Simulation summary

r2SCAN+rVV10 gives the reaction O-H* + Hf(NMe2)4 → O-Hf(NMe2)3* + HNMe2 (Hf(NMe2)4 = tetrakis(dimethylamido)hafnium) at a full inhibitor layer of phenylphosphonic acid (bound by PhPO3H2 + OH* → PC6H5O3* + H* + H2O; 3.3 per nm²) on amorphous HfO2 with 6.7 OH per nm² (1.19 nm² cell) (remark: one patch of a glass that a learned potential made) a Bader charge of the reacting O atom at the transition state of -1.34 e, a Bader charge of the reacting H atom at the transition state of 0.56 e, a Bader charge of the reacting Hf atom at the transition state of 2.46 e and a Bader charge of the reacting N atom at the transition state of -1.25 e.

r2SCAN+rVV10 gives the reaction O-H* + MoO2Cl2 → O-MoO2Cl* + HCl at a full inhibitor layer of phenylphosphonic acid (bound by PhPO3H2 + OH* → PC6H6O3* + H2O; 3.4 per nm²), less one molecule per cell, on non-crystalline SiO₂ with 4.1 surface OH groups per square nanometer (1.45 nm² cell) (remark: one patch of a glass that a learned potential made; the slab has a lower form) a Bader charge of the reacting O atom at the transition state of -1.46 e, a Bader charge of the reacting H atom at the transition state of 0.40 e, a Bader charge of the reacting Mo atom at the transition state of 2.62 e and a Bader charge of the reacting Cl atom at the transition state of -0.37 e.